Computed values

[HSE] SiO2 on biaxially strained Si0.75Ge0.25(001) (in-plane lattice constant of Si), Si dangling bond (backed by two Si and one Ge, a model of the Pb1 centre) near the interface, 1.0 Å into the Si0.75Ge0.25 from interface 1, Fermi level at the VBM of Si0.75Ge0.25, against H2 molecules (remark: one site in one model; not checked against measurements): defect formation energy from the H-passivated site, charge state +1 = 1.18 eV, defect formation energy from the H-passivated site, charge state 0 = 1.06 eV, defect formation energy from the H-passivated site, charge state -1 = 1.84 eV
[HISS] Si_3≡Si• defect near the interface of the HfO2/SiO2/Si(001) stack, 0.6 Å into the Si from interface 1, the upper (001) face of Si against SiO2, Fermi level at the VBM of Si, against H2 molecules (remark: one site in one model; not checked against measurements): defect formation energy from the H-passivated site, charge state +1 = 1.18 eV, defect formation energy from the H-passivated site, charge state 0 = 1.24 eV, defect formation energy from the H-passivated site, charge state -1 = 2.40 eV
[HSE] SiO2 on (110)-oriented Si (structure model 2), Si dangling bond (backed by three Si, a centre of the Pb family) near the interface, 2.2 Å into the Si from interface 2, Fermi level at the VBM of Si, against H2 molecules (remark: one site in one model; not checked against measurements): defect formation energy from the H-passivated site, charge state +1 = 0.94 eV, defect formation energy from the H-passivated site, charge state 0 = 1.16 eV, defect formation energy from the H-passivated site, charge state -1 = 1.99 eV
[HSE] a Si dangling bond (backed by three N) near the interface of Si3N4 on the polar faces of GaN, 5.1 Å into the amorphous Si3N4 from interface 2, the N face, (000-1), of GaN against Si3N4, Fermi level at the VBM of GaN, against H2 molecules (remark: one site in one model; not checked against measurements): defect formation energy from the H-passivated site, charge state +1 = 0.14 eV, defect formation energy from the H-passivated site, charge state 0 = 1.73 eV, defect formation energy from the H-passivated site, charge state -1 = 4.65 eV
[HISS] an N dangling bond (backed by two Si and one Ga) near the interface of Si3N4 on the polar faces of Al0.25Ga0.75N, 1.1 Å into the amorphous Si3N4 from interface 1, the metal face, (0001), of Al0.25Ga0.75N against Si3N4, Fermi level at the VBM of Al0.25Ga0.75N, against H2 molecules (remark: one site in one model; not checked against measurements): defect formation energy from the H-passivated site, charge state +1 = 0.24 eV, defect formation energy from the H-passivated site, charge state 0 = 2.06 eV, defect formation energy from the H-passivated site, charge state -1 = 4.20 eV
[HISS] C dangling bond back-bonded to three Si atoms near the interface of SiO2 on the polar faces of 4H-SiC (model 3), 0.9 Å into the 4H-SiC from interface 2, the C face, (000-1), of 4H-SiC against SiO2, Fermi level at the VBM of 4H-SiC, against H2 molecules (remark: one site in one model; not checked against measurements): defect formation energy from the H-passivated site, charge state +1 = 2.40 eV, defect formation energy from the H-passivated site, charge state 0 = 2.21 eV, defect formation energy from the H-passivated site, charge state -1 = 4.36 eV